When the Sr_Hf–Ta_Hf complex in o-HfO2 (Pca21) (charge -2, spin 1/2, about C1 symmetry) is calculated with r2SCAN on HSE06 geometries (remark: the electron may be partly the host's own), the combined contribution of all hafnium atoms to the net spin magnetisation is 0.08 electrons, the combined contribution of all oxygen atoms to the net spin magnetisation is 0.23 electrons, the combined contribution of all strontium atoms to the net spin magnetisation is 0.00 electrons and the combined contribution of all tantalum atoms to the net spin magnetisation is 0.68 electrons.